First-principles data

crystal	space group	system	functional	remark	result
the reaction tmm* → CH2CCH2* + CH2* on Hf/N-terminated HfN(100)	-	tmm: trimethylenemethane	harmonic transition-state theory on r2SCAN+rVV10//rev-vdW-DF2	the same calculation in rev-vdW-DF2 missed its lab check on barriers	log10 kf(200 °C) in s⁻¹ -7.0; log10 kf(300 °C) in s⁻¹ -3.4; log10 kf(400 °C) in s⁻¹ -0.9; log10 of the reverse rate constant in s⁻¹ at 300 °C, per site at unit coverages 6.1
As-doped diamond (Fd-3m) with [As] = 1.4×10²¹ cm⁻³ (0.781 at.% on C sites)	-	periodic array of neutral dopants, at the undoped r2SCAN lattice, no spin-orbit coupling	TASK on r2SCAN geometries	not checked against measurements	impurity scattering potential for electrons (rms matrix element times cell volume) at q = 0.88 Å⁻¹ and 0.00 eV from the conduction band edge 49 eV Å³
wurtzite aluminum nitride	P63mc	Ta_Al, net spin 1 μB at charge +1 and 2 μB at charge 0	r2SCAN	such values missed their lab check	full width at half maximum of the emission band at 0 K for electron capture at charge +1 0.47 eV
Ar diffusion in bulk fcc Rh	-	-	PBEsol	the same calculation in r2SCAN missed its lab check	E(substitutional Ar) − E(most stable Ar state there) 0.00 eV; relative energy of the substitutional Ar–vacancy pair on Rh sites, referenced to the most stable Ar state there 0.62 eV
amorphous In-Ga-Zn oxide (In:Ga:Zn = 2:3:1)	-	O atom (bonded to 2 In and 2 Ga; 3.49 Å from the defect) at an O vacancy holding one H (charge -1; as H on metal; the missing O was bonded to 2 In, 1 Ga and 1 Zn; nearest metals In at 1.7 Å, Zn at 2.2 Å, Ga at 2.3 Å, In at 3.1 Å and Ga at 3.4 Å)	r2SCAN	not checked against measurements; a learned potential made the glass; it may ionize in a larger cell; metals trap two of the electrons, and in HSE06 such forms are almost never as stable as charge +1; without the cell's charged background, about 0.2 eV higher per unit of positive charge; with the core hole its sign may differ	O 1s binding energy shift in the initial-state approximation, relative to the O mean in the pristine film 0.49 eV; defect-induced initial-state shift in the O 1s binding energy of the same atom 0.24 eV
alpha-quartz SiO2	P3221	Al on Si's site next to Sn on Si's site, net spin 1 μB at charge 0 and 0 μB at charge -1	r2SCAN + one-dimensional multiphonon theory with HSE06 coupling	the pair isn't bound at some charges; from an extrapolated curve; near or past the s-wave limit, so it only shows fast capture; depends on where the coupling is taken; such values missed their lab check badly, and real capture can be far faster	hole-capture cross section of the -1 charge state at room temperature, direct multiphonon process 1.5e-12 cm²
fluorinated In2O3(111) surface of the bixbyite phase at a F coverage of 3.4 nm⁻²	-	reaction In* + 3 F* + 3 SiI4(g) → In vacancy + InI3(g) + 3 SiFI3(g) at a top In atom (originally bonded to 3 O and 3 F), 1.78 nm² cell	HSE06-D3(BJ)//r2SCAN+rVV10	r2SCAN+rVV10 missed its lab check on which materials etch	overall ΔE per removed atom 1.78 eV
hydroxylated bixbyite Y2O3(111) surface with 3.1 bridging OH groups per nm²	-	Hf atom (in Cl3Hf; bonded to 3 Cl, and to 3 O of the surface) of reacted HfCl4 (split into Cl3Hf (on O and Y) and Cl (on Y)), coverage 0.52 per nm²	r2SCAN+rVV10	other products may be lower	Hf-Cl bond length (min) 2.48 Å; longest Hf–Cl bond 2.54 Å; shortest Hf(adsorbate)–O(surface) bond length 2.03 Å; d_max(Hf–O_surf) 2.12 Å; height above the topmost non-hydrogen atom of the adsorbate-free surface 0.6 Å
CHCHCCHCH adsorbed on Ir(100)	-	-	optB88-vdW//rev-vdW-DF2	the same calculation in rev-vdW-DF2 missed its lab check	formation energy referenced to gas-phase CH4 and H2 3.17 eV
reaction of adsorbed Mo(NH3)Br3 to form adsorbed Mo(HBr)(NH2)Br2 at the molybdenum/nitrogen-terminated (001) face of beta-phase Mo2N	-	-	harmonic transition-state theory on optB88-vdW//rev-vdW-DF2	the same calculation in rev-vdW-DF2 missed its lab check on barriers; the barrier may be too low, as DFT didn't follow the whole path; the barrier may be far too high, as the path may not begin at the reactant's lowest pose	log10 kf(200 °C) in s⁻¹ -7.6; log10 kf(300 °C) in s⁻¹ -4.0; log10 kf(400 °C) in s⁻¹ -1.4; log10 kb(300 °C) in s⁻¹, backward reaction 6.3
zinc-blende gallium phosphide	F-43m	P_Ga, charge 0, C3v symmetry, local vibrational mode: the highest of 3, 2-fold degenerate	RPBE at r2SCAN's lattice	-	harmonic vibrational frequency (64-site supercell, single k-point) 453 1/cm
SiH3SiHSiH3 adsorbed on Si-terminated NiSi2(111) precovered with 1.7 PF3 per nm²	-	1.15 nm² cell	optB88-vdW//rev-vdW-DF2	the same calculation in rev-vdW-DF2 missed its lab check on clean surfaces; an adsorbed state may be short-lived	formation energy referenced to gas-phase SiH4 and H2 -1.11 eV; change in E_ads with respect to the pristine surface (positive = less strongly bound) -0.22 eV